First-principles data

Compound & Symmetry & Case & Method & Remark & Result \\
\hline
PbSeO4 & P21/c & neutral O vacancy (site 3 of 4), 24-atom cell, from the pure elements & MACE-MPA-0 (machine-learned potential) & - & formation energy 0.8 eV \\
tetragonal Zr$_{3}$ZnIn$_{2}$ intermetallic & No. 123 & (110) surface plane, 8.7 Å slab & DFT (r2SCAN) & - & work function 3.9 eV \\
HfIr5Al4 & P4/mmm & - & hybrid DFT (HSE06) & - & computed band gap 0.0 eV \\
hexagonal ScCo$_{6}$Ge$_{6}$ (scandium cobalt germanide) & No. 191 & (10$\bar{1}$1) surface plane, 11.3 Å slab & DFT (r2SCAN) & - & density of states within about 0.2 eV of the Fermi level 0.614 states/eV per atom \\
CaRhSiN & P4/nmm & (100) surface, 3.9 Å film & DFT (r2SCAN) & doubtful: the gap is so narrow that the bands may be crossed or inverted & computed smallest direct gap 0.374 eV \\
rhombohedral ordered Cd$_{0.5}$Zn$_{0.5}$S$_{0.75}$Se$_{0.25}$ & No. 160 & (11$\bar{2}$0) surface plane, 4.0 Å slab & DFT-LDA & - & ionization potential 6.1 eV \\
orthorhombic HfPtZn intermetallic & No. 63 & (100) surface plane, 8.6 Å slab & vdW-DF-cx & doubtful & density of states within about 0.2 eV of the Fermi level 0.634 states/eV per atom \\
BaGa & P63/mmc & (11-20) surface, 16.8 Å film & HSEsol & - & work function 2.7 eV \\
trigonal Pt$_{2}$In$_{3}$ intermetallic & No. 164 & substitutional Hf on the In site (6-fold site), 1 out of 18 & DFT (r2SCAN) & - & substitution energy -0.7 eV \\
tetragonal Hf$_{2}$VPd$_{9}$ intermetallic & No. 123 & neutral Pd on the Hf site, cell size N$_{atoms}$ = 24 & DFT (r2SCAN) & - & density of states within about 0.4 eV of the Fermi level 0.599 states/eV per atom; spin polarisation near the Fermi level 22.84 %; net spin moment of the cell 2.707 μB; largest spin moment on one atom 1.730 μB \\
tetragonal Sc$_{4}$AuGa$_{3}$ intermetallic & No. 123 & - & DFT (r2SCAN) & - & density of states within about 0.4 eV of the Fermi level 0.605 states/eV per atom \\
monoclinic Ge$_{4}$Sn$_{2}$STe$_{5}$ & No. 8 & - & MACE-MPA-0 (machine-learned potential) & doubtful & volume 29 Å³ per atom \\